{"compound": "a-InGaZnO4 (cooling rate 270 K/ps)", "system": "O atom (bonded to 2 Ga and 1 Zn; 3.23 Å from the defect) at interstitial H (charge -1; as H on metal; nearest metals Ga at 1.6 Å, Zn at 2.3 Å, Zn at 2.5 Å, In at 3.1 Å and Ga at 3.1 Å)", "method": "r2SCAN", "remark": "not checked against measurements; a learned potential made the glass; usually not the lowest form at this charge; without the cell's charged background, about 0.2 eV higher per unit of positive charge; with the core hole its sign may differ", "initial-state O 1s binding-energy shift (relative to its element's mean in the defect-free film) [eV]": -0.06, "initial-state O 1s binding-energy shift (relative to the same atom without the defect) [eV]": -0.18}
{"compound": "(101) surface of α-cristobalite SiO2 with a single-silanol density of 4.9 nm⁻²", "system": "C atom (in C13H17HfO4; bonded to O and 3 C) of the adsorbed product of the step O-Hf(MeCp)2(OMe)* + O3 → O-Hf(MeCp)(OMe)(MeCpO3)* (earlier: Hf(MeCp)2Me(OMe) binds at O-H and loses Me as CH4), coverage 0.61 per nm²", "method": "r2SCAN+rVV10", "remark": "the product may have lower forms", "bond length C-O [Å]": 1.47, "shortest bond length C-C [Å]": 1.49, "longest bond length C-C [Å]": 1.58, "height above the adsorbate-free surface's top heavy atom [Å]": 2.3}